First-principles data

compound  space group  case  functional  remark  result  experiment
Lu3ScSe3O4  Amm2  -  DFT (PBEsol)  doubtful: the k-mesh, or the interpolation on it, may be too coarse  mean electronic relative permittivity 21.35  -
CdZn2SSe2  Cm, monoclinic  -  r2SCAN+D3(BJ)-ATM  -  mean electronic relative permittivity 6.161; long-wavelength refractive index (mean over directions) 2.482  -
KNa2POS3  Cm  +4.5% biaxial strain in the (001) plane  r2SCAN+D3(BJ)-ATM  -  mean electronic relative permittivity 3.217; long-wavelength refractive index (mean over directions) 1.794  -
MgGe2O5  Cmcm, orthorhombic  -  DFT (PBEsol)  -  mean electronic relative permittivity 3.870; long-wavelength refractive index (mean over directions) 1.967  -
SrAl2O4  C2  -0.75% biaxial strain in the (010) plane  r2SCAN+D4  -  mean electronic relative permittivity 2.759; long-wavelength refractive index (mean over directions) 1.661  unstrained SrAl2O4 (P21): refractive index = 1.663 (at 589 nm, greatest principal value)
MgCd3Te2S2  Fmm2  -  DFT (PBEsol)  doubtful  mean electronic relative permittivity 6.987; long-wavelength refractive index (mean over directions) 2.643  -
As2O3  P31c, trigonal  10 GPa  r2SCAN+D3(BJ)  -  mean electronic relative permittivity 5.214; long-wavelength refractive index (mean over directions) 2.284; birefringence (extraordinary less ordinary index) 0.196  As2O3 (claudetite, P21/c) at ambient pressure: size of the birefringence = 0.14 (greatest minus least index); As2O3 (phase not stated) at ambient pressure: refractive index = 1.755 (at 589 nm, cation coordination 3, mean if anisotropic)
magnesium silver indium selenide (Mg2AgInSe4)  I-42m, tetragonal  1 GPa  r2SCAN+D4  -  mean electronic relative permittivity 5.597; long-wavelength refractive index (mean over directions) 2.366  -
Zn3SeTe2  Cc  -  DFT (PBEsol)  doubtful  mean electronic relative permittivity 8.649; long-wavelength refractive index (mean over directions) 2.941  -
beryllium mercury telluride (Be3HgTe4)  P-43m, cubic  under biaxial strain of -1.5% in the (110) plane  DFT (PBEsol)  doubtful  mean electronic relative permittivity 9.418; long-wavelength refractive index (mean over directions) 3.069  -
magnesium tin oxide (MgSnO3)  P2_1/m, monoclinic  -  DFT (PBEsol)  -  mean electronic relative permittivity 3.543; long-wavelength refractive index (mean over directions) 1.882  -
cesium magnesium arsenide (CsMgAs)  C2/m, monoclinic  -  r2SCAN meta-GGA  doubtful  mean electronic relative permittivity 5.988; long-wavelength refractive index (mean over directions) 2.447  -
ScSbS2  P1, triclinic  -  DFT (PBEsol)  doubtful  mean electronic relative permittivity 11.02; long-wavelength refractive index (mean over directions) 3.320  -
magnesium lithium titanium selenide (MgLi2TiSe4)  I-4, tetragonal  -  r2SCAN meta-GGA  -  mean electronic relative permittivity 4.928; long-wavelength refractive index (mean over directions) 2.220; birefringence (extraordinary less ordinary index) 0.041  -
RbLiCdSe2  I-4m2  -  DFT (PBEsol)  -  mean electronic relative permittivity 5.319; long-wavelength refractive index (mean over directions) 2.306; birefringence (extraordinary less ordinary index) -0.135  -
ordered Mg0.125Zn0.875O  P3m1, trigonal  (0001)-plane biaxial strain: +3%, cell clamped out of plane  DFT (PBEsol)  doubtful  mean electronic relative permittivity 4.918; long-wavelength refractive index (mean over directions) 2.218  -